{"compound": "cubic ZrNb3C4", "space_group": "Pm-3m, #221", "method": "DFT (PBEsol)", "mass per unit volume [g/cm3]": 7.623, "⟨dNN⟩ [Å]": 2.249, "a [Å]": 4.499, "average distance between Zr and its 6 nearest neighbours [Å]": 2.249, "average distance between Nb and its 6 nearest neighbours [Å]": 2.249}
{"compound": "cubic K3NaI4", "space_group": "Pm-3m, #221", "method": "PET-OMAD-S (machine-learned potential)", "Voigt–Reuss–Hill shear modulus [GPa]": 6.10, "isotropic Young's modulus in the Voigt–Reuss–Hill (VRH) scheme [GPa]": 15.86, "highest Γ-point phonon frequency of the simulation cell [cm-1]": 115.4, "mixing enthalpy with respect to Fm-3m NaI and Fm-3m KI [meV per atom]": 18.29, "isotropic Poisson ratio (VRH)": 0.300, "longitudinal sound velocity vl (polycrystalline) [km/s]": 2.542}
{"compound": "tetragonal HfZr2AlN4", "space_group": "I-4m2, #119", "method": "SevenNet-l3i5 (machine-learned potential)", "mean atomic volume [A^3/atom]": 11.5}
{"compound": "CuAu-ordered InGaP2", "space_group": "P-4m2", "system": "-2% biaxial strain in the (001) plane", "method": "DFT (PBEsol)", "a [Å]": 3.911, "cell length c [Å]": 5.802, "mass per unit volume [g/cm3]": 4.611, "⟨dNN⟩ [Å]": 2.400, "min. In–1NN distance [Å]": 2.510, "maximum distance from In to its first-shell neighbors [Å]": 2.510}
{"compound": "NaNCO", "space_group": "R3m", "system": "at 4 GPa", "method": "GW (G0W0@PBE)", "calculated E_gap [eV]": 7.79}
{"compound": "AgCuGe2", "space_group": "P-3m1", "method": "DFT (PBEsol)", "bulk elastic modulus [GPa]": 94}
{"compound": "Be2C", "space_group": "Fm-3m", "system": "-3% biaxial strain in the (001) plane", "method": "DFT (PBEsol)", "mass per unit volume [g/cm3]": 2.632, "⟨dNN⟩ [Å]": 1.833, "min. Be–1NN distance [Å]": 1.833, "maximum distance from Be to its first-shell neighbors [Å]": 1.833, "ε⊥ (normal to the (001) plane) [%]": 0.242, "experiment": "unstrained Be2C (Fm-3m): density 2.4 g/cm³"}
{"compound": "rhombohedral BAlN2", "space_group": "R-3m, #166", "method": "DFT (PBE)", "remark": "doubtful", "harmonic mean of the directional hole effective masses [m_e]": 0.659}
{"compound": "C15 CaIr2", "system": "keeping the YIr2 lattice", "method": "optB86b-vdW", "calculated E_gap [eV]": 0.00, "experiment": "unstrained CaIr2 (C15, Fd-3m): band gap 0 eV (a metal, no gap)"}
{"compound": "MgSnP", "space_group": "P4/nmm", "method": "MACE-MPA-0 (machine-learned potential)", "lowest zone-centre optic mode frequency (negative when imaginary) [cm-1]": 38.61}
{"compound": "fluorite-type PtAl2", "system": "(110) plane strained biaxially by +4.5%, remaining dimensions unchanged", "method": "DFT (PBEsol)", "remark": "without LO-TO splitting", "highest phonon wavenumber at q = 0 (without LO–TO splitting) [cm-1]": 254}
{"compound": "osbornite (TiN)", "method": "PBEsol+SOC", "average DOS within approximately ±0.4 eV of the Fermi level [states/eV per atom]": 0.414}
{"compound": "Li2PdO2", "space_group": "Immm", "system": "-1.5% uniaxial strain along [010]", "method": "LAK", "electron band mass [m_e]": 0.95}
{"compound": "AlB2-type TiB2", "system": "(0001) plane strained biaxially by +2%, remaining dimensions unchanged", "method": "DFT (PBEsol)", "average DOS within approximately ±0.2 eV of the Fermi level [states/eV per atom]": 0.130, "free-carrier plasma energy averaged over all directions [eV]": 3.279, "in-plane Drude plasma frequency [eV]": 3.305, "c-axis Drude plasma frequency [eV]": 3.228, "direction-averaged resistivity scaling figure of merit (ρ0λ) [10⁻¹⁶ Ω m²]": 26.45, "resistivity–mean free path product in the basal plane [10⁻¹⁶ Ω m²]": 26.12}
{"compound": "brucite MgH2O2", "space_group": "P-3m1, #164", "system": "+1% [11-20] uniaxial strain, lateral dimensions fixed", "method": "DFT-LDA", "calculated E_gap [eV]": 4.28}
{"compound": "tetragonal Pt4Te3S", "space_group": "I-42m, #121", "method": "DFT (PBEsol)", "bulk elastic modulus [GPa]": 103}